Simulation summary

compound  symmetry  system  method  remark  electron affinity [eV]
ZnCN2(1 1 0) surface  #122  t_film = 12.4 Å  GGA-PBEsol  -  3.03
Pt2S3Se  -  2D form  HSE  -  4.28
BaSrNCl(11-20) surface  #160  t_film = 15.7 Å  optB88-vdW  -  1.84
W2S3Te  -  2D form  HSE  doubtful  4.13
MoSSe  #59  2D form, N = 4 layers  rVV10  -  4.43
Al5P2AsSb2(1 0 0) surface  #44  t_film = 6.1 Å  PBEsol+D3  -  4.94
Cd5SeTe4(1 0 0) surface  #119  t_film = 9.1 Å  r²SCAN  -  3.87
Pt3PdSe8  #166  2D form, N = 2 layers  TM  -  4.95
Cd2Zn2Se3Te  R3m  (11-20) surface, 4.2 Å film  GGA-PBEsol  -  3.62
Cd3HgSeTe3(0 1 0) surface  #8  t_film = 6.8 Å  HISS  -  3.76
Cu2InAlTe4(1 0 0) surface  #82  t_film = 9.1 Å  GGA-PBEsol  -  3.89
matlockite-type BaFI  P4/nmm  (100) surface, 4.6 Å film  PBEsol+D3  -  1.38